HSE06 hybrid DFT predicts that AuSr2 (Fm-3m) has a frequency of the lowest Γ-point optical mode (negative values denote imaginary frequencies) of 77.35 cm^-1.

DFT-LDA gives ordered In0.5Al0.5Bi (Pmmn) a frequency of the lowest Γ-point optical mode (negative values denote imaginary frequencies) of 13.55 cm^-1.

r2SCAN meta-GGA gives B3PAsSb (P3m1) (-2.25% biaxial strain in (0001), no Poisson relaxation) a frequency of the lowest Γ-point optical mode (negative values denote imaginary frequencies) of 107.6 cm^-1.

r2SCAN meta-GGA gives LaScO3 (P-6m2) a frequency of the lowest Γ-point optical mode (negative values denote imaginary frequencies) of 102.1 cm^-1, a mean κ_lat (T = 300 K) of 10.86 W m⁻¹ K⁻¹, a phonon thermal conductivity κph in the plane normal to c at room temperature of 9.651 W m⁻¹ K⁻¹, a c-axis lattice thermal conductivity at room temperature of 13.27 W m⁻¹ K⁻¹ and an average κL at room temperature (isotopically pure) of 10.86 W m⁻¹ K⁻¹.

DFT (PBEsol) gives Ag3Cu2Mg3 (P-62m) a frequency of the lowest Γ-point optical mode (negative values denote imaginary frequencies) of 67.54 cm^-1.

DFT (PBEsol) predicts that Cu2CaSiSe4 (I-42m) (cell parameters taken from CaCu2SiS4) has a frequency of the lowest Γ-point optical mode (negative values denote imaginary frequencies) of -67.87 cm^-1.

MACE-MPA-0 (machine-learned potential) predicts that Ag2CaGeSi (I4mm) has a frequency of the lowest Γ-point optical mode (negative values denote imaginary frequencies) of 62.73 cm^-1.

r2SCAN meta-GGA predicts that NiRuMo2 (P4/mmm) has a frequency of the lowest Γ-point optical mode (negative values denote imaginary frequencies) of 143.6 cm^-1.

r2SCAN meta-GGA predicts that ordered Cs0.5Rb0.5Te (Pmc2_1) (+2% biaxial strain in (001), no Poisson relaxation) has a frequency of the lowest Γ-point optical mode (negative values denote imaginary frequencies) of 25.81 cm^-1.

HSE06 hybrid DFT gives AgBaSeF (P4/nmm) (uniaxial strain ∥ [100]: +3%, transverse dimensions constant) a frequency of the lowest Γ-point optical mode (negative values denote imaginary frequencies) of 42.04 cm^-1.

optPBE-vdW predicts that IrTaHf2 (P4/mmm) has a frequency of the lowest Γ-point optical mode (negative values denote imaginary frequencies) of 99.30 cm^-1.

vdW-DF-C09 predicts that Mg3Se2Te (I-4m2) has a frequency of the lowest Γ-point optical mode (negative values denote imaginary frequencies) of 40.51 cm^-1.

r2SCAN meta-GGA gives Cu3Ti-type SnCu3 (-3.6% biaxial strain in (010), no Poisson relaxation) a frequency of the lowest Γ-point optical mode (negative values denote imaginary frequencies) of 107.1 cm^-1.

SevenNet-l3i5 (machine-learned potential) gives Pt3Ir5 (P4/mmm) (cell parameters taken from Ir5Rh3) a frequency of the lowest Γ-point optical mode (negative values denote imaginary frequencies) of 47.63 cm^-1.

DFT-LDA gives Zn2CdMgS4 (P-42m) (+2% biaxial strain in (001), no Poisson relaxation) a frequency of the lowest Γ-point optical mode (negative values denote imaginary frequencies) of 72.07 cm^-1.

DFT (PBEsol) gives GaAl2P2N (Imm2) a frequency of the lowest Γ-point optical mode (negative values denote imaginary frequencies) of 105.1 cm^-1.

PET-MAD-S 1.6 (machine-learned potential) predicts that Al2Cu2PtIrTa2 (P-4m2) has a frequency of the lowest Γ-point optical mode (negative values denote imaginary frequencies) of -33.89 cm^-1.

DFT (PBEsol) predicts that CuPtSr (P-6m2) has a frequency of the lowest Γ-point optical mode (negative values denote imaginary frequencies) of 104.8 cm^-1, a 300 K lattice-scattering resistivity in the basal plane of 5.616 uOhm cm, a phonon-limited resistivity along the c axis at room temperature of 17.50 uOhm cm, a dimensionless electron–phonon coupling λel-ph of 0.135 and an average distance an electron travels between collisions at room temperature of 22.41 nm.

DFT (PBEsol) gives monoclinic Y2O3 (C2/m) (+1.12% shear strain between [100] and [010]) a frequency of the lowest Γ-point optical mode (negative values denote imaginary frequencies) of 90.26 cm^-1, a relative permittivity εr (electronic contribution, averaged over directions) of 4.411 and a zero-frequency electronic refractive index (directional average) of 2.100. Measurements on unstrained Y2O3 (B-type, C2/m) find a refractive index of 1.97 (at 589 nm, only one index listed). Measurements on unstrained Y2O3 (Ia-3) find an electronic permittivity of 3.64.

DFT (PBEsol) gives Sc2LaNO2 (P-3m1) a frequency of the lowest Γ-point optical mode (negative values denote imaginary frequencies) of 128.8 cm^-1.

PET-MAD-S 1.6 (machine-learned potential) gives Nb2TiYGe2 (P4mm) a frequency of the lowest Γ-point optical mode (negative values denote imaginary frequencies) of 111.7 cm^-1.

HSE06 hybrid DFT gives PdPt6Ti (P4/mmm) (+2% biaxial strain in (001), no Poisson relaxation) a frequency of the lowest Γ-point optical mode (negative values denote imaginary frequencies) of 82.62 cm^-1.

r2SCAN meta-GGA gives HfZnO3 (R-3) a frequency of the lowest Γ-point optical mode (negative values denote imaginary frequencies) of 109.9 cm^-1, a relative permittivity εr (electronic contribution, averaged over directions) of 4.328, a zero-frequency electronic refractive index (directional average) of 2.080 and a double refraction (ne − no) of -0.121.

PET-OMat-S (machine-learned potential) predicts that CuLaSi (P6_3/mmc) (cell parameters taken from LaZnSi) has a frequency of the lowest Γ-point optical mode (negative values denote imaginary frequencies) of 71.65 cm^-1.

DFT (PBEsol) gives Ru3Zr5 (P4/mmm) (cell parameters taken from Ti5Ru3) a frequency of the lowest Γ-point optical mode (negative values denote imaginary frequencies) of 87.33 cm^-1.

PET-OMat-S (machine-learned potential) gives α-Sn (Fd-3m) (biaxial ε∥ = +0.5%, (110) plane) a frequency of the lowest Γ-point optical mode (negative values denote imaginary frequencies) of 175.3 cm^-1.

PET-OMAD-S (machine-learned potential) gives CuLaBN (P4/nmm) a frequency of the lowest Γ-point optical mode (negative values denote imaginary frequencies) of 34.52 cm^-1.

r2SCAN meta-GGA predicts that Ba2Pd (I4/mmm) has a frequency of the lowest Γ-point optical mode (negative values denote imaginary frequencies) of 28.26 cm^-1.

PET-OMat-S (machine-learned potential) predicts that AlCu2Ni2 (I4/mmm) (biaxial ε∥ = -2%, (001) plane) has a frequency of the lowest Γ-point optical mode (negative values denote imaginary frequencies) of 146.4 cm^-1.

SevenNet-0 (machine-learned potential) gives LuMg3 (Fm-3m) a frequency of the lowest Γ-point optical mode (negative values denote imaginary frequencies) of 127.8 cm^-1.

r2SCAN meta-GGA gives Ga2PtRh3 (P2/m) (biaxial ε∥ = +1%, (001) plane) a frequency of the lowest Γ-point optical mode (negative values denote imaginary frequencies) of 63.76 cm^-1.

r2SCAN meta-GGA predicts that Cu3Au-type InPt3 (biaxial ε∥ = +1.6%, (111) plane) has a frequency of the lowest Γ-point optical mode (negative values denote imaginary frequencies) of 89.29 cm^-1.